| Crystal | Space group | Method | Formation energy [eV/atom] |
|---|---|---|---|
| CrAg₇ | Fm3̄m | r²SCAN | 0.09 |